First-principles data

Calculations on interstitial F in HfO2 in Pca21 with r2SCAN with HSE06 band edges (remark: a lower state may be missing; the host's gap may be too narrow; the carriers probably lie mostly on the host's atoms) yield a (1+/1−) transition level above the valence band of 1.59 eV and a (1+/1−) transition level below the conduction band of 4.50 eV. With DD-RSH-CAM, we obtain for lithium in an interstitial position in Dy2O3 (dysprosium oxide) in Ia-3, no. 206 (remark: a lower state may be missing; the carriers may be the host's own; the host's gap may be too wide; this method missed its lab check; 4f levels left out) a (1+/0) donor level above the valence band of 5.92 eV and a (1+/0) donor level below the conduction band of 0.81 eV. With HISS, we obtain for the hafnium vacancy in hafnon (HfSiO4) (μ_tot(q = -3) = 1 μB, μ_tot(q = -4) = 0 μB) (remark: one charge is never the lowest (negative U); this method missed its lab check) a (3−/4−) transition level above the valence band of 2.61 eV and a (3−/4−) transition level below the conduction band of 5.59 eV. With HISS, we obtain for Bi on Si's site in diamond cubic Si in Fd-3m (net spin 0 μB at charge +1 and 1 μB at charge 0) (remark: depends on the cell's size; this method missed its lab check) a (1+/0) donor level above the valence band of 1.40 eV and a (1+/0) donor level below the conduction band of 0.02 eV. Experiment gives Si (diamond, Fd-3m) a defect level below the conduction band of 0.069 eV (for Bi, 300 K, donor). With G0W0@r2SCAN + r2SCAN relaxation energies, we obtain for zinc incorporated on the zirconium sublattice in ZrO2 (zirconium oxide) in P42/nmc, no. 137 (remark: the host's gap may be too narrow; the carriers probably lie mostly on the host's atoms; not converged with the cell's size; not checked against measurements) a (0/2−) transition level above the valence band of 1.43 eV. With hybrid DFT (HSE06), we obtain for the silicon vacancy in 4H-SiC (lowest-energy structure taken separately for each charge) (remark: its two charges lie on unlike sites or axes; not checked against measurements) a (1−/2−) double acceptor level above the valence band of 2.39 eV, a pressure dependence of the (-1/-2) level above EV, d(ET − EV)/dP of 7 meV/GPa and a pressure dependence of the (-1/-2) level depth below EC, d(EC − ET)/dP of -5 meV/GPa. With DFT (r2SCAN), we obtain for nitrogen incorporated on the oxygen sublattice in rhombohedral AlLaO3 (lowest-energy structure taken separately for each charge) (remark: not checked against measurements) a (3+/0) transition level above the valence band of 0.42 eV. Calculations on gold incorporated on the silicon sublattice in sinoite (Si2ON2) with DD-RSH-CAM (remark: spin-orbit coupling matters here, and is left out; less sure for a partly filled d or f shell; the carriers may be the host's own; a charge may not be stable; the host's gap may be too wide) yield a (3+/1+) transition level above the valence band of 0.74 eV and a (3+/1+) transition level below the conduction band of 7.36 eV. Calculations on hafnium incorporated on the gallium sublattice in alpha-Ga2O3 in R-3c, no. 167 with HSE06 + a hydrogenic model with r2SCAN's band mass (remark: spin-orbit coupling matters here, and is left out; less sure for a partly filled d or f shell; the host's gap may be too narrow; this method missed its lab check) yield a (1+/0) donor level above the valence band of 4.62 eV and a (1+/0) donor level below the conduction band of 0.02 eV. Calculations on the in-plane V_Te–V_Te complex in freestanding single-layer GaTe with dielectric-dependent range-separated hybrid r2SCAN (remark: the same atoms are lower as another defect; such values missed their lab check) yield a (2+/1+) double donor level above the valence band of 0.31 eV, a (2+/1+) double donor level below the conduction band of 2.52 eV and a CTL (+2/+1) w.r.t. vacuum of -5.78 eV. With r2SCAN with HSE06 band edges, we obtain for zinc in an interstitial position in α-Si3N4 (remark: a lower state may be missing; the guest may have taken a host atom's site; an unsure finite-size correction; the host's gap may be too narrow) a (0/3−) transition level above the valence band of 5.50 eV and a (0/3−) transition level below the conduction band of 0.64 eV. Calculations on hydrogen in an interstitial position in cubic CdS in F-43m, no. 216 with r2SCAN with HSE06 band edges (remark: a charge may not be stable) yield a (1+/1−) transition level above the valence band of 2.04 eV and a (1+/1−) transition level below the conduction band of 0.06 eV. With r2SCAN with HSE06 band edges, we obtain for hydrogen incorporated on the nitrogen sublattice in wurtzite AlN (remark: the host's gap may be too narrow) a (2+/0) transition level above the valence band of 3.24 eV, a (2+/0) transition level below the conduction band of 2.35 eV, a (0/1−) acceptor level above the valence band of 4.86 eV and a (0/1−) acceptor level below the conduction band of 0.74 eV. With r2SCAN+rVV10, we obtain for Hf on Mo's site in free-standing monolayer 2H-MoS2 (remark: such values missed their lab check) a (1+/0) donor level above the valence band of -0.20 eV, a (1+/0) donor level below the conduction band of 1.96 eV, a CTL (+1/0) w.r.t. vacuum of -6.36 eV, a (0/1−) acceptor level above the valence band of 0.70 eV, a (0/1−) acceptor level below the conduction band of 1.07 eV and a CTL (0/-1) w.r.t. vacuum of -5.46 eV. Calculations on tin incorporated on the magnesium sublattice in rock-salt MgO (lowest-energy structure taken separately for each charge) with DD-r2SCAN (remark: not checked against measurements) yield a (2+/0) transition level above the valence band of 5.98 eV, a pressure dependence of the (+2/0) level above EV, d(ET − EV)/dP of 29 meV/GPa and a pressure dependence of the (+2/0) level depth below EC, d(EC − ET)/dP of 36 meV/GPa. With DFT (r2SCAN), we obtain for interstitial O in amorphous In-Ga-Zn oxide (In:Ga:Zn = 1:4:1) (at a site where it rests at charge 0 as a peroxide ion, with O bonded to Ga at 2.06 Å, In at 2.26 Å, Zn at 2.29 Å, and O bonded to Ga at 1.97 Å, In at 2.17 Å) (remark: a learned potential made the glass; not checked against measurements, and a related check on crystals missed; one site in one model) a (0/2−) transition level above the valence band of 1.18 eV. Calculations on scandium incorporated on the lanthanum sublattice in hexagonal La2O3 with hybrid DFT (HSE06) (remark: less sure for a partly filled d or f shell; r2SCAN misplaces the host's 4f levels; a charge may not be stable; the host's gap may be too narrow) yield a (0/1−) acceptor level above the valence band of 4.90 eV, a (0/1−) acceptor level below the conduction band of 0.37 eV, a (1−/2−) double acceptor level above the valence band of 4.96 eV and a (1−/2−) double acceptor level below the conduction band of 0.31 eV. Calculations on silicon in an interstitial position in hexagonal BN with DD-RSH-CAM (remark: a lower state may be missing; this method missed its lab check) yield a (4+/2+) transition level above the valence band of 0.36 eV, a (4+/2+) transition level below the conduction band of 6.37 eV, a (0/1−) acceptor level above the valence band of 4.73 eV, a (0/1−) acceptor level below the conduction band of 2.00 eV, a (1−/2−) double acceptor level above the valence band of 5.46 eV and a (1−/2−) double acceptor level below the conduction band of 1.27 eV. With hybrid DFT (HSE06), we obtain for chlorine in an interstitial position in cubic ZnSe (remark: a lower state may be missing; the host's gap may be too narrow; this method missed its lab check) a (1+/1−) transition level above the valence band of 1.33 eV and a (1+/1−) transition level below the conduction band of 1.09 eV. Calculations on Cr_Mo–V_Se complex in free-standing monolayer 2H-MoSe2 with hybrid DFT (HSE06) (remark: the defect holds the carrier little better than the perfect sheet does; such values missed their lab check) yield a (1−/2−) double acceptor level above the valence band of 2.24 eV, a (1−/2−) double acceptor level below the conduction band of -0.26 eV and a CTL (-1/-2) w.r.t. vacuum of -3.49 eV. Calculations on fluorine incorporated on the oxygen sublattice in wurtzite ZnO with r2SCAN with HSE06 band edges + a hydrogenic model with r2SCAN's band mass (remark: the host's gap may be too narrow; this method missed its lab check) yield a (1+/0) donor level above the valence band of 2.51 eV and a (1+/0) donor level below the conduction band of 0.03 eV. With hybrid DFT (HSE06), we obtain for zinc in an interstitial position in Pb2ZrTiO6 (lead zirconium titanium oxide) in R3m, no. 160 (remark: a lower state may be missing; the host's gap is unsure; this method missed its lab check) a (2+/1+) double donor level above the valence band of 3.15 eV, a (2+/1+) double donor level below the conduction band of 0.78 eV, a (1+/0) donor level above the valence band of 3.74 eV and a (1+/0) donor level below the conduction band of 0.19 eV. With hybrid DFT (HSE06), we obtain for C_S point defect in 1L Janus WSSe (2H), free-standing (remark: such values missed their lab check) a (1+/0) donor level above the valence band of -0.24 eV, a (1+/0) donor level below the conduction band of 2.47 eV, a CTL (+1/0) w.r.t. vacuum of -6.05 eV, a (0/1−) acceptor level above the valence band of 1.41 eV, a (0/1−) acceptor level below the conduction band of 0.83 eV and a CTL (0/-1) w.r.t. vacuum of -4.40 eV. With r2SCAN with HSE06 band edges + a hydrogenic model with r2SCAN's band mass, we obtain for bromine incorporated on the oxygen sublattice in tetragonal GeO2 (remark: the host's gap may be too narrow; this method missed its lab check) a (1+/0) donor level above the valence band of 3.73 eV and a (1+/0) donor level below the conduction band of 0.02 eV.